Calculated properties

We ran DFT (PBE) on TaW₂N₃ (tantalum tungsten nitride) in P6̄2c (+2.4% biaxial strain in the (0001) plane) and found that its strain perpendicular to the (0001) plane is -1.327 %.
When TaFeLaKO₆ in F4̄3m is calculated with PW91 (remark: doubtful: the cells may be in different spin or electronic states, so their differences needn't come from the stated change), the DOS near EF (about ±0.2 eV) is 0.625 states/eV per atom, the spin polarisation near the Fermi level is -40.02 % and the largest single-site spin moment (m_max) is 2.005 μ_B.